Computed values

potassium hexafluoroarsenate (KAsF6) (#12) was studied in LDA, where its electron effective mass m* equals 0.86 m_e.
Within HSEsol, a thin film exposing the (010) face of CaNiAl (≈8-Å-thick layer, indices in the ordered crystal's lattice basis) is found to have an electron work function of 3.01 eV.
Within HSE06+D3(BJ), Se-site Sb (site 6 of 7) in Hf4Se7Te (#156) (on 1 of 21 sublattice sites) is found to have an average DOS within approximately ±0.4 eV of the Fermi level of 0.148 states/eV per atom.
As substituting for Cr in Cr3Si (Pm-3n) (1 in 24) was studied in HSE, where its substitutional energy equals 1.43 eV.
LuBiO4 (P21/c) was studied in r²SCAN, where its electron effective mass m* equals 0.32 m_e.
Within GGA-PBEsol, Fe7Si (#139) is found to have a calculated electronic band gap of 0.00 eV.
S-site N in Sc4ZnS2 (#11) (on 1 of 8 sublattice sites) was studied in r²SCAN, where its cell length a equals 3.619 Å, its cell length b equals 12.42 Å, its unit-cell parameter c equals 6.192 Å, its ⟨d_NN⟩ (dopant site, 6-fold coordination) equals 2.291 Å and its relative change in volume per atom equals -2.884 %.
Within r²SCAN, an YRh2Bi2(010) slab (#59) (9.5 Å thick) is found to have a specific surface energy of 0.78 J/m².
Pt6Ni2Al (#12) was studied in r2SCAN+rVV10, where its magnetization M equals 0.28 μB per atom.
Within N12, an In4N3As(11-20) slab (#156) (7.3 Å thick) is found to have a calculated minimum vertical band gap of 0.333 eV.
A neutral native Ag interstitial in Au3Ag2In3 (#12) (24-atom simulation cell) was studied in r2SCAN+SOC, where its average DOS within approximately ±0.4 eV of the Fermi level equals 0.280 states/eV per atom.
Within HSE, Cs4CrSe3S (Cm) is found to have a formation energy of -1.07 eV/atom.
Within GGA-PBEsol, Ni2SnAs (#59) (remark: without LO-TO splitting) is found to have a highest phonon wavenumber at q = 0 (without LO–TO splitting) of 298 1/cm.
A neutral P monovacancy (site 2 of 4) in In2PAs (#8) (32-atom simulation cell) was studied in N12, where its calculated energy gap between occupied and unoccupied states equals 0.000 eV.
KLiCu2Br4 (#23) was studied in r²SCAN, where its directionally averaged hole effective mass (harmonic mean) equals 1.159 m_e.
Within GGA-PBEsol, Y-site La in YSc2In3N6 (#123) (on 1 of 4 sublattice sites) is found to have a substitutional energy of 2.21 eV.